Simulation summary

1. tetragonal WSO2 (space group P4/mmm, No. 123): PET-MAD-S 1.6 (machine-learned potential) (remark: doubtful: the cell and its end members may not have kept one structure) mixing enthalpy with respect to Pm-3m WO3 and Pm-3m WS3 9.460 meV/atom